First-principles data

amorphous InGaZnO4 of low density (5.53 g/cm³), Ga atom (neighbours O at 1.80, 1.84 and 1.87 Å; H at 1.72 Å; nearest metal In at 3.15 Å; 1.72 Å from the defect) at an O vacancy holding one H (charge -1; as H on metal; the missing O was bonded to 2 In, 1 Ga and 1 Zn; nearest metals Zn at 1.9 Å, Ga at 2.0 Å, In at 2.6 Å, In at 2.8 Å and Ga at 3.2 Å) by HSE06 on r²SCAN geometries (remark: such values missed their lab check; a learned potential made the glass; metals trap two of the electrons, and in HSE06 such forms are almost never as stable as charge +1) -> C_Q(⁷¹Ga) -25.0 MHz, EFG asymmetry parameter η 0.64
amorphous In-Ga-Zn-O (In:Ga:Zn = 1:3:6), Ga atom (bonded to 4 O; 3.78 Å from the defect) at an O vacancy holding one H (charge -1; as H on metal; the missing O was bonded to 1 Ga and 2 Zn; nearest metals Ga at 1.5 Å, Zn at 1.7 Å, Zn at 1.8 Å, Zn at 2.7 Å and Ga at 3.3 Å) by HSE06 on r²SCAN geometries (remark: such values missed their lab check; a learned potential made the glass; metals trap two of the electrons, and in HSE06 such forms are almost never as stable as charge +1) -> C_Q(⁷¹Ga) -8.1 MHz
amorphous In-Ga-O with In:Ga = 1:5, Ga atom (neighbours O at 1.88, 1.93, 2.00 and 2.16 Å; H at 1.55 Å; nearest metal Ga at 2.83 Å; 1.55 Å from the defect) at an O vacancy holding two H (charge +2; as one H on metal and a hydroxyl; the missing O was bonded to 3 Ga; nearest metals Ga at 2.0 Å, Ga at 2.2 Å, Ga at 2.6 Å, Ga at 3.2 Å and Ga at 3.4 Å) by r²SCAN (remark: such values missed their lab check; a learned potential made the glass) -> C_Q(⁷¹Ga) -39.5 MHz, EFG asymmetry parameter η 0.31
amorphous In-Ga-Zn-O (In:Ga:Zn = 1:2:1), Ga atom (bonded to 4 O; to 5 O without the defect; 2.12 Å from the defect) at an O vacancy (charge +2; the missing O was bonded to 3 Ga; nearest metals Ga at 2.0 Å, Ga at 2.1 Å, Ga at 2.2 Å, Zn at 2.7 Å and Zn at 3.1 Å) by HSE06 on r²SCAN geometries (remark: such values missed their lab check; a learned potential made the glass; the sign means little, as η is near 1) -> C_Q(⁷¹Ga) 19.3 MHz
amorphous Ga2O3, Ga atom (bonded to 4 O at 1.81 to 1.86 Å) (the higher in coupling of 2 such), defect-free, quenched sample 4 by LAK on r²SCAN geometries (remark: such values missed their lab check; a learned potential made the glass) -> C_Q(⁷¹Ga) 9.7 MHz
amorphous In-Ga-Zn-O (In:Ga:Zn = 3:1:2), Ga atom (with a share of the trapped electrons; neighbours O at 1.86, 1.88 and 1.97 Å; nearest metal In at 2.61 Å; 4.73 Å from the defect) at interstitial H (charge -1; as a hydroxyl; nearest metals In at 2.3 Å, In at 2.4 Å, In at 2.4 Å, In at 2.8 Å and In at 2.9 Å) by r²SCAN (remark: such values missed their lab check; a learned potential made the glass; it may ionize in a larger cell; metals trap two of the electrons, and in HSE06 such forms are almost never as stable as charge +1; the sign means little, as η is near 1) -> C_Q(⁷¹Ga) 16.4 MHz, EFG asymmetry parameter η 0.94
amorphous In-Ga oxide (In:Ga = 1:2), Ga atom (bonded to 4 O at 1.83 to 1.96 Å) (the higher in coupling of 2 such), defect-free, quenched sample 2 by r²SCAN with semicore states (remark: such values missed their lab check; a learned potential made the glass) -> C_Q(⁷¹Ga) 32.4 MHz
amorphous Ga-Zn-O with Ga:Zn = 1:2, Ga atom (neighbours O at 1.87, 1.92 and 2.02 Å; H at 1.55 Å; nearest metal Zn at 2.82 Å; 1.55 Å from the defect) at an O vacancy holding one H (charge +1; as H on metal; the missing O was bonded to 2 Ga and 1 Zn; nearest metals Ga at 1.7 Å, Zn at 2.9 Å, Ga at 3.0 Å, Zn at 3.4 Å and Zn at 3.4 Å) by HSE06 on r²SCAN geometries (remark: such values missed their lab check; a learned potential made the glass) -> C_Q(⁷¹Ga) -35.9 MHz, EFG asymmetry parameter η 0.64
amorphous In-Ga-Zn oxide (In:Ga:Zn = 1:1:2), Ga atom (bonded to 4 O at 1.82 to 1.84 Å), defect-free, quenched sample 4 by HSE06 on r²SCAN geometries (remark: such values missed their lab check; a learned potential made the glass; the sign means little, as η is near 1) -> C_Q(⁷¹Ga) 7.0 MHz
amorphous In-Ga-O with In:Ga = 1:1, Ga atom (bonded to 5 O at 1.85 to 2.18 Å), defect-free, melt-quenched sample 2 by r²SCAN with semicore states (remark: such values missed their lab check; a learned potential made the glass; the sign means little, as η is near 1) -> C_Q(⁷¹Ga) -23.1 MHz
amorphous In-Ga-Zn oxide (In:Ga:Zn = 1:4:1), Ga atom (bonded to 4 O at 1.82 to 1.90 Å), defect-free, quenched sample 2 by r²SCAN with semicore states (remark: such values missed their lab check; a learned potential made the glass) -> C_Q(⁷¹Ga) 17.0 MHz
amorphous In-Ga-Zn-O (In:Ga:Zn = 2:3:1), Ga atom (bonded to 4 O; 3.70 Å from the defect) at interstitial H (charge +1; as a hydroxyl; nearest metals Ga at 2.6 Å, Zn at 2.6 Å, Ga at 2.6 Å, Ga at 2.9 Å and Ga at 3.3 Å) by HSE06 on r²SCAN geometries (remark: such values missed their lab check; a learned potential made the glass) -> C_Q(⁷¹Ga) -9.2 MHz
amorphous In-Ga-Zn-O (In:Ga:Zn = 3:1:1), Ga atom (bonded to 4 O; 3.78 Å from the defect) at interstitial H (charge -1; as H on metal; nearest metals In at 1.8 Å, Zn at 1.9 Å, Ga at 2.7 Å, In at 2.9 Å and In at 3.3 Å) by HSE06 on r²SCAN geometries (remark: such values missed their lab check; a learned potential made the glass; usually not the lowest form at this charge) -> C_Q(⁷¹Ga) -13.5 MHz
amorphous Ga-Zn-O with Ga:Zn = 1:5, Ga atom (bonded to 4 O; 2.39 Å from the defect) at interstitial H (charge -1; as a hydroxyl; nearest metals Ga at 2.4 Å, Zn at 2.5 Å, Zn at 2.5 Å, Zn at 2.6 Å and Zn at 3.0 Å) by r²SCAN (remark: such values missed their lab check; a learned potential made the glass; it may ionize in a larger cell; metals trap two of the electrons, and in HSE06 such forms are almost never as stable as charge +1; includes a lasting rearrangement of the glass) -> C_Q(⁷¹Ga) -19.4 MHz, EFG asymmetry parameter η 0.65
amorphous In-Ga-Zn-O (In:Ga:Zn = 1:1:4), Ga atom (bonded to 4 O; 3.23 Å from the defect) at interstitial H (charge +1; as a hydroxyl; nearest metals Zn at 2.5 Å, Zn at 2.5 Å, Zn at 2.6 Å, Zn at 2.7 Å and Ga at 3.2 Å) by LAK on r²SCAN geometries (remark: such values missed their lab check; a learned potential made the glass) -> C_Q(⁷¹Ga) 5.7 MHz
amorphous Ga-Zn-O with Ga:Zn = 5:1, Ga atom (bonded to 4 O; 3.28 Å from the defect) at an O vacancy (charge 0; the missing O was bonded to 3 Ga; nearest metals Ga at 1.6 Å, Ga at 1.6 Å, Ga at 2.3 Å, Ga at 3.3 Å and Ga at 3.7 Å) by HSE06 on r²SCAN geometries (remark: such values missed their lab check; a learned potential made the glass) -> C_Q(⁷¹Ga) 22.8 MHz
amorphous In-Ga-Zn oxide (In:Ga:Zn = 1:3:2), Ga atom (bonded to 4 O; 2.47 Å from the defect) at an O vacancy holding two H (charge +2; as one H on metal and a hydroxyl; the missing O was bonded to 2 Ga and 1 Zn; nearest metals Ga at 1.7 Å, Zn at 1.9 Å, Ga at 2.5 Å, Ga at 3.1 Å and In at 3.5 Å) by r²SCAN (remark: such values missed their lab check; a learned potential made the glass) -> C_Q(⁷¹Ga) 24.1 MHz, EFG asymmetry parameter η 0.47
amorphous In-Ga-Zn-O (In:Ga:Zn = 4:1:1), Ga atom (bonded to 5 O; 3.94 Å from the defect) at an O vacancy (charge 0; the missing O was bonded to 2 In and 2 Ga; nearest metals Ga at 1.5 Å, Ga at 1.7 Å, In at 2.3 Å, In at 2.4 Å and Ga at 3.4 Å) by LAK on r²SCAN geometries (remark: such values missed their lab check; a learned potential made the glass; the structure isn't a minimum in HSE06) -> C_Q(⁷¹Ga) 17.3 MHz
amorphous In-Ga-O with In:Ga = 3:1, Ga atom (bonded to 4 O; 3.24 Å from the defect) at an O vacancy holding one H (charge +1; as H on metal; the missing O was bonded to 1 In and 2 Ga; nearest metals Ga at 1.8 Å, Ga at 2.2 Å, In at 2.3 Å, In at 3.2 Å and Ga at 3.2 Å) by r²SCAN (remark: such values missed their lab check; a learned potential made the glass) -> C_Q(⁷¹Ga) 20.4 MHz, EFG asymmetry parameter η 0.43
amorphous Ga-Zn-O with Ga:Zn = 1:1, Ga atom (bonded to 5 O at 1.82 to 2.32 Å), defect-free, melt-quenched sample 1 by HSE06 on r²SCAN geometries (remark: such values missed their lab check; a learned potential made the glass) -> C_Q(⁷¹Ga) -27.0 MHz
amorphous In-Ga-Zn-O (In:Ga:Zn = 2:2:1), Ga atom (bonded to 4 O at 1.81 to 1.89 Å) (the higher in coupling of 2 such), defect-free, melt-quenched sample 6 by r²SCAN (remark: such values missed their lab check; a learned potential made the glass) -> C_Q(⁷¹Ga) 21.3 MHz, EFG asymmetry parameter η 0.41